First-principles data

first saddle point for oxidation of the Cd-S bond of Cd(OH)(H2O)2-SH, a cluster model of CdS, by H2O2 in water, 3 further explicit waters, etchant at 1 mol/L, multistep oxidation; at this point: Cd-O forms and Cd-O breaks; ωB97M-V/SMD//B3LYP-D4; Cd-S Wiberg bond order (bond to the leaving group) 0.36; intrinsic atomic orbital charge on the central Cd 1.49 e; intrinsic atomic orbital charge on the leaving S -0.78 e; Cd-O Wiberg bond order (forming bond) 0.04